r2SCAN molecular dynamics predicts that one impact of a neutral 50 eV Ar atom on initially bare Cu(111), after adding 9.1 Cl per nm² (incident along the normal, aimed at a point 0.1 Å from the middle of the widest gap between the top atoms, on a line that passes 0.09 Å from Cu 0.5 Å below the top and 1.39 Å from Cu 2.5 Å below the top, slab at 0 K, at the moment of the greatest force on the projectile) (remark: the pseudopotentials make the closest collision's repulsion too high; one trajectory, not a mean) has a force on the incident particle of 136.7 eV/Å, a distance between the projectile and the nearest Cu atom of 1.22 angstrom, a depth of the impinging particle referenced to the topmost atom of the host (positive downwards) of -0.60 angstrom and a kinetic energy E<sub>kin</sub> of the bombarding particle of 5.26 eV.